Compound; Symmetry; Case; Functional; Remark; Surface energy [J/m2]
Ca3WO6; P21/c; (10-1) surface; r²SCAN; -; 1.1
Pd5Te2 (40-1) surface; C2/m; -; r2SCAN+rVV10; -; 1.0
Ga3O3N (10-10) surface; R-3m; -; r2SCAN+rVV10; -; 1.8
CaNiGe2 (131) surface; Cmcm; NM calculation; r²SCAN; -; 1.0
Sr2Bi4Ti5O18 (10-1) surface; P1; -; r²SCAN; perhaps lowered by a distortion; 1.2
BaZnSbF; P4/nmm; (201) surface; r2SCAN+rVV10; -; 0.7
NaCl-type SnSe (311) surface; -; -; r2SCAN+rVV10; -; 0.3
AgAsO3 (0001) surface; R-3; -; r²SCAN; -; 0.5